formula, symmetry, system, functional, remark, result
silyl-transfer reaction MoBr4 + SiHCl3 → Mo(SiCl3)Br3 + HBr in the gas phase, -, -, ωB97X-D3(BJ), -, length of the reacting Mo–Br bond in the first reactant 2.36 Å; Mayer bond order in reactant 1 of the Mo–Br bond involved in the reaction 1.17; q_Hirshfeld(Mo) in the first reactant 0.49 e; H–Si interatomic distance for the bond undergoing reaction in the second reactant 1.47 Å; Mayer bond order of the reacting H-Si bond in the second reactant 0.94
pristine wurtzite ZnO(10-10), -, "Ti atom (in C9H21O3Ti; bonded to 3 O, and to 2 O and Zn of the surface) of the adsorbed product of the step Ti(OiPr)4 → Ti(OiPr)3* + OiPr*, coverage 0.75 per nm²", r2SCAN on r2SCAN+rVV10 geometries, "the product may have lower forms; less sure, as electrons probably drifted into a level that the hole pulls down", "Ti Bader charge (core-hole state, incl. hole charge) 2.00 e; adsorbate Bader electron gain in the core-hole state (overstates charge transfer) 0.64"
a free-standing (100) film of 2 cation layers cut from antipolar orthorhombic (Pbca) HfO2, -, "indexed on a 10.0 × 5.2 × 5.0 Å cell, bare", PBEsol on r2SCAN+rVV10 geometries, not checked against measurements; it may have no barrier to the lower form; only metastable, E_surf (mean of both faces) 1.78 J/m2; energy measured from that of the bulk P21/c monoclinic structure 1507.1 meV per cation; magnitude of the vacuum-level offset between the two faces 0.00 eV
"near-interface Ga vacancy, Al2SiO5 on (0001) GaN", -, "3.5 Å into the GaN from interface 1, the Ga face, (0001), of GaN against Al2SiO5", TASK, one site in one model; the defect moves or rebonds away from this site; includes a wider rearrangement of the stack; an unsure charge correction; the same calculation in HSE06 missed its lab check, "Et − Ev (+4/+3), GaN 0.26 eV"
clean AlAs(001)-c(4×4)β surface, -, "reaction H2S(g) → SH* + H* (dissociative adsorption) at the two atoms of one dimer (bare As and bare As), the dimer is the middle one of its block, 1.28 nm² cell", RPBE//r2SCAN+rVV10, not checked against measurements, reactant Ead (negative for exothermic adsorption) 0.11 eV; E_rxn of the product vs. separated reactants 1.23 eV
Mg interstitial in a-Si4O5N2, -, "charge +2, mean over cells' lowest sites", r2SCAN meta-GGA, this method missed its lab check; a learned potential made the glass, NN distance around Mg 2.00 Å
adsorbate-free RuO2(110), -, "ordered monolayer of the thiol C18H38S (R-SH → RS* + H*, R = octadecyl, H* on a surface anion)", rev-vdW-DF2, "not checked against measurements; r2SCAN+rVV10's magnetism here may be an artefact; a small difference, which magnifies errors; at one density or more, without spin, though the layer may be magnetic", "ΔE per added molecule (2.55 → 3.40 molecules/nm², ΔE < 0 favorable) -2.7 eV; ΔE per added molecule (3.40 → 5.10 molecules/nm², ΔE < 0 favorable) -2.6 eV"
amorphous oxide with a metal composition of In:Ga:Zn = 5:1:3, -, "O atom (bonded to 1 In, 2 Ga and 1 Zn at 1.88 to 2.19 Å), defect-free, quenched sample 6", r2SCAN with semicore states, such values missed their lab check; a learned potential made the glass, ¹⁷O quadrupolar coupling constant C_Q 2.78 MHz
zincblende AlN with 25% Dy cation substitution, -, "stress-free, one quasi-random Al36Dy12N48 cell", DFT-LDA, not checked against measurements, energy above the wurtzite phase 105.9 meV per formula unit
gas-phase ligand exchange Cu(hfac)(cod) + AlH3 → CuH(cod) + AlH2(hfac), -, "cod: 1,5-cyclooctadiene, hfac: hexafluoroacetylacetonate", r2SCAN-D4//ωB97X-D3(BJ), not checked against measurements, molar reaction enthalpy ΔrH at T = 298 K -53.0 kJ mol⁻¹
gaseous TaCl5(OH2), -, name: aquapentachlorotantalum, binary-encounter-Bethe (BEB) theory on G0W0 levels//ωB97X-D3(BJ), not checked against measurements, total electron-impact ionization cross section at the peak 24.1 Å²; electron energy at the ionization cross section maximum 70 eV
dimolybdenum carbide, "Pbcn, #60", Sb_Mo, RPBE on r2SCAN geometries, not checked against measurements, heat of solution of antimony (references: bulk Sb and bulk Mo) 4.00 eV
HZO, "Cmmm, #65", "Ca_Hf, in the growth that favours it most, with chemical potentials relative to the elements of -5.74 eV for Ca and -9.21 eV for Hf", r2SCAN with HSE06 band edges + a polaron self-interaction correction, the host itself is unstable; the chemical potentials are unsure; not checked against measurements, formation energy E_f of the defect with charge -1 for a Fermi level at the top of the valence band 4.35 eV
"Al(NH2)2(NH3)–NHAl(NH2)2(NH3) + H2O (aqueous Al–N cleavage, AlN cluster model)", -, "3 further explicit waters, in pure water, hydrolysis", B3LYP-D4/C-PCM, "this method missed its lab check; the metal has fewer neighbors than in many solids, so may react far more easily than its film; the metal may hold too few waters; ωB97M-V's barriers on metals are below measured ones; forms with a further bridge, which can be much lower, were left out", Gibbs free energy increase at 25 °C between the two points that define the ωB97M-V barrier 32.0 kJ mol⁻¹
"structurally rearranged, initially clean (001) face of monoclinic ZrO2 with 2.8 oxygen atoms per square nanometer each replaced by 2 F", -, "reaction O(surface) + 2 HF(g) → 2 F(surface) + H2O(g), 1.07 nm² cell", HSE06//r2SCAN+rVV10, not checked against measurements, average reaction energy from zero to this coverage -2.50 eV; average reaction energy from 0.9 per nm² to this coverage -2.40 eV
Al(Me-amd)(CH3)2 adsorbed on Al-terminated NiAl(100), -, "Me-amd: N,N'-dimethylacetamidinate", rev-vdW-DF2, "some starts fell apart, so it may be short-lived", ΔZPE of adsorption 0.02 eV; Δφ on adsorption at 1.0 nm² per adsorbate -0.64 eV; top harmonic vibrational frequency of the adsorbed species 3024 1/cm